DFT results

crystal  space group  case  method  remark  result
Ta(NH2)F3* → Ta(HF)(NH)F2* on the N-terminated ε-TaN(10-11) surface  -  -  r2SCAN+rVV10//rev-vdW-DF2  this method puts whole depositions too far uphill  ΔEr (each adsorbed species calculated separately) 1.52 eV
amorphous HfSiO4 network  -  reaction Si-O + H2O → Si-OH + H-O of one molecule with one Si-O bond, single site picked for low TS energy, d(Si–O) = 1.59 Å, attacked Si coordination 4 O, leaving O coordination 1 Si + 1 Hf, ∠Si–O–Hf = 117°  r2SCAN+rVV10  a learned potential made the glass; other bonds change too; the attacked bond doesn't fully break  ZPE correction to the TS energy (relative to the gas-phase molecule and the empty glass) 0.10 eV; change in zero-point energy on reaction (from the free molecule and the empty glass) 0.13 eV
solid Mo2(C8H18N2)3 (C8H18N2 has SMILES CC(C)[N-]CC[N-]C(C)C)  -  crystal of discrete molecules packed in C2/c, 2 f.u. in the primitive cell  PBE0-D4//rev-vdW-DF2  the same calculation in rev-vdW-DF2 missed its lab check on differences between like compounds  energy of sublimation in the static-lattice approximation 122.8 kJ mol⁻¹; ΔH_subl at 298 K (est., static energy less 2RT) 117.8 kJ mol⁻¹; D4 dispersion contribution to the static sublimation energy 146.5 kJ mol⁻¹
*SiHOCH(CH3)2 → *CH3CH(CH3)O + *SiH on the Si-terminated (111) facet of C54-TiSi2  -  -  rev-vdW-DF2  this method missed its lab check  Ea from the adsorbed reactant 0.56 eV
PPt5Tl  P4/mmm, #123  r2SCAN-optimized geometry  r2SCAN + Boltzmann transport with a constant relaxation time  this method missed its lab check on Hall coefficients for a constant mean free path; a component's sign depends on the scattering that is assumed  weak-field ordinary Hall coefficient at 295 K with the magnetic field along the a axis 5.96 ×10⁻¹⁰ m³/C; 295 K low-field ordinary Hall coefficient (B along c, electrons negative, holes positive) 9.88 ×10⁻¹⁰ m³/C; ordinary Hall coefficient R0 in the weak-field limit at 295 K, averaged over directions (negative for electron-like carriers) 7.26 ×10⁻¹⁰ m³/C
the reaction SiN* → N* + Si* on Al/Rh-terminated RhAl(110)  -  -  r2SCAN+rVV10//rev-vdW-DF2  not checked against measurements  ΔEr (each adsorbed species calculated separately) 0.45 eV
substitutional N at the O site in low-density amorphous InGaZnO4 (ρ = 5.53 g/cm³)  -  fourfold O site in the pristine host, with Zn at 1.98 Å and In at 2.15, 2.40 and 2.40 Å  r2SCAN meta-GGA  a learned potential made the glass; not checked against measurements, and a related check on crystals missed; the RPA puts such levels lower in energy; one site in one model  (+/-) charge transition level below the CBM 0.27 eV
methylated amorphous SiO2 (a model of SiOCH), with 2.8 Si-CH3 and 1.4 OH per nm²  -  tricarbonyl(trimethylenemethane)ruthenium adsorbed on a full inhibitor layer of (dimethylamino)trimethylsilane (bound by SiMe3(NMe2) + H* → SiC3H9* + C2H7N; 0.7 per nm²), 1.45 nm² cell, gas at 10 Pa  transition-state theory on rev-vdW-DF2//r2SCAN+rVV10  not checked against measurements; one patch of a glass that a learned potential made; the slab may have a lower form; with estimated vibrations  log10 of the equilibrium fractional coverage of the molecular (non-dissociated) precursor state at 250 °C, ignoring its reactions -9.8